clean NiAl(110), surface Al atom (bonded to 6 Ni and 2 Al, and to O of the adsorbate; 0.2 Å above the adsorbate-free surface's top heavy atom) beside intact adsorbed acetic acid, θ = 1.08 nm⁻² by r2SCAN on r2SCAN+rVV10 geometries (remark: at best metastable, as a reacted form is lower) → Bader charge of Al (ground state) 1.79 e, Bader charge of Al (with the core hole, counting its charge) 0.41 e
Mo(110), with half a layer of O in threefold hollows (2×1), Al atom (in AlCl2; bonded to 2 Cl, and to 2 O of the surface) of reacted AlCl3 (split into AlCl2 (on O) and Cl (on Mo)), coverage 0.89 per nm² by r2SCAN on r2SCAN+rVV10 geometries (remark: other products may be lower) → Bader charge of Al (ground state) 2.43 e, Bader charge of Al (with the core hole, counting its charge) 2.70 e, adsorbate's gain of Bader electrons with the core hole (which overstates the charge transfer) 0.46
germanium, Al$_{Ge}$-Va$_{Ge}$ pair, at the measured lattice, charge -3, atom: Al with 6 Ge at 2.72 to 2.73 Å, part of the defect by r2SCAN → Bader charge of Al (ground state) 1.65 e
gaseous isopropoxodimethylaluminium (AlMe2(OiPr)), Al atom (bonded to O and 2 C), molecule in isolation by r2SCAN on r2SCAN+rVV10 geometries → Bader charge of Al (ground state) 2.29 e, Bader charge of Al (with the core hole, counting its charge) 2.41 e
an extra Al atom in borosilicate glass with four B to 15 Si, charge +2, mean over cells' lowest sites by r2SCAN (remark: the glass is a bond-switching model) → Bader charge of Al 2.22 e, net spin moment 1 μB
Al single atom on free-standing 1L 1H-MoS$_2$ with an opposite-face S divacancy at minimum separation, at 6% biaxial tensile strain, at its adsorption site by r2SCAN+rVV10 → Bader charge of Al 1.16 e, Hirshfeld moment of Al 0.09 μB, net spin moment 1 μB, shortest Al-Mo distance 2.49 Å
alpha-alumina, Mg$_{Al}$-Va$_{O}$ pair, charge +1, atom: Al with 5 O at 1.78 to 1.94 Å, 2.2 Å from the defect by r2SCAN → Bader charge of Al (ground state) 2.47 e, change in the Bader charge of Al (from the perfect crystal) -0.04 e
HfZrO4 [Pc], Al on Hf's site next to Al on Zr's site, polar orthorhombic phase, Hf and Zr in alternate (001) planes, charge -2, atom: Al with 6 O at 1.90 to 2.11 Å, part of the defect by r2SCAN → Bader charge of Al (ground state) 2.52 e
aluminum nitride, C$_{N}$-Va$_{N}$ pair, charge 0, atom: Al with 1 C at 1.86 Å and 2 N at 1.87 Å, 1.9 Å from the defect by r2SCAN → Bader charge of Al (ground state) 2.17 e, change in the Bader charge of Al (from the perfect crystal) -0.23 e
an extra Al atom in densified amorphous SiO2, charge +1, mean over cells' lowest sites by r2SCAN (remark: the glass is a bond-switching model) → Bader charge of Al 2.50 e, net spin moment 0 μB
gaseous methylaluminium (AlMe), Al atom (bonded to C), molecule in isolation by r2SCAN on r2SCAN+rVV10 geometries → Bader charge of Al (ground state) 0.78 e, Bader charge of Al (with the core hole, counting its charge) 1.41 e
silicon [Fd-3m], Al on Si's site at the extrinsic stacking fault on (111), charge state -1 by r2SCAN (VASP) → Bader charge of Al (on the site nearest the fault plane) 1.9 e, shortest Al-Si distance (on the site nearest the fault plane) 2.414 Å, displacement of Al off its site (on the site nearest the fault plane) 0.01 Å, Bader charge of Al (far from the fault) 1.9 e, shortest Al-Si distance (far from the fault) 2.412 Å, displacement of Al off its site (far from the fault) 0.00 Å